LiZr<sub>3</sub>N<sub>4</sub> (#139) | r2SCAN | density 6.05 g/cm³ | energy above competing phases 15 meV/atom | cohesive energy 6.48 eV/atom | states at Fermi level 0.14 per eV per atom
Mg<sub>3</sub>TiNi<sub>2</sub> (#227) | r2SCAN | spin polarisation of the current, negative for the minority spin 0.00 % | lowest plasma frequency of any direction 2.65 eV | highest plasma frequency of any direction 2.65 eV | resistivity times mean free path 22.9 10⁻¹⁶ Ω m² | resistivity times mean free path, along the best axis 22.9 10⁻¹⁶ Ω m² | resistivity times mean free path, along the worst axis 22.9 10⁻¹⁶ Ω m²
SnP (#160) | TASK | calculated excess of the least direct gap over the band gap in TASK 0.45 eV
Sr12Sn4OS15 (I-43m) | HSE06 | strength of the strongest infrared line in HSE06 4829 km/mol per formula unit | strength per volume of all the infrared lines in HSE06 17.32 km/mol per Å³ | share of the strongest infrared line in the strength of all, in HSE06 33 % | highest vibration at Γ, without the longitudinal shift, in HSE06 262 cm⁻¹
ScNb<sub>3</sub>O<sub>6</sub> (#167) | r2SCANh | volume 11.8 Å³/atom
wurtzite CdSe | HSE06 | calculated least direct gap 1.58 eV; vs experiment: band gap 1.7 eV (hexagonal)
Na<sub>2</sub>TlW<sub>2</sub>Mo<sub>2</sub>O<sub>12</sub> (#115) | r2SCAN | formation energy -2.10 eV/atom
Ba<sub>3</sub>La<sub>2</sub>Ge<sub>2</sub>Se<sub>4</sub> (#166) | r2SCAN+rVV10, for the best-conducting or the mean polarisation (remark: above a zero of ε1 at 1.30 eV that is too damped to count) | energy of the lowest plasmon for the best-conducting or the mean polarisation 11.49 eV